Calculated properties

rhombohedral Zr$_4$N$_3$ (space group R$\bar{3}$m, No. 166) by rev-vdW-DF2 -> density of states within about 0.2 eV of the Fermi level 0.584 states/eV per atom
GaBi (space group P4/nmm) by HSE06 -> theoretical band gap 0.0 eV
tetragonal Al$_2$ZnHf$_3$ (space group P4/mmm, No. 123) by PBEsol -> lowest optical phonon at the zone centre (negative if imaginary) 74.49 cm⁻¹, resistivity from phonons at 300 K (in the basal plane) 23.51 μΩ cm, resistivity from phonons at 300 K (along c) 55.37 μΩ cm, electron-phonon coupling constant λ 0.589, electrons' mean free path at 300 K 3.887 nm
trigonal Pb$_2$AlYMg (space group P3m1, No. 156) by LDA -> bulk modulus 57 GPa
rhombohedral LaCaTeSe (space group R3m, No. 160) by PBEsol -> resistivity at 300 K 39 μΩ cm
tetragonal rutile vanadium(IV) oxide by LDA -> density of states within about 0.2 eV of the Fermi level 0.767 states/eV per atom, spin polarisation near the Fermi level 20.45 %, largest spin moment on one atom 0.559 μB
orthorhombic Ta$_2$ZrC (space group Cmmm, No. 65), +2% biaxial strain in the (001) plane by HSE06 (remark: without LO-TO splitting) -> highest zone-center phonon frequency 755 cm⁻¹
trigonal Sn$_2$BO$_3$Br (space group P321, No. 150), on the lattice of Pb2BO3Br by DSH -> theoretical smallest direct gap 4.447 eV